Calculated properties

amorphous InGaZnO$_4$, O atom (bonded to 4 In; 3.51 Å from the defect) at interstitial H (charge -1; as a hydroxyl; nearest metals Ga at 2.2 Å, Zn at 2.4 Å, Ga at 2.4 Å, In at 2.9 Å and Ga at 3.0 Å) by DFT-r2SCAN (remark: not checked against measurements; a learned potential made the glass; metals trap two of the electrons, and in HSE06 such forms are almost never as stable as charge +1; includes a lasting rearrangement of the glass; without the cell's charged background, about 0.2 eV higher per unit of positive charge; with the core hole its sign may differ) → O 1s XPS binding energy shift (initial-state approximation) referenced to the mean of all O sites in the defect-free film 0.39 eV, O 1s binding energy shift in the initial-state approximation, relative to the same atom without the defect -0.02 eV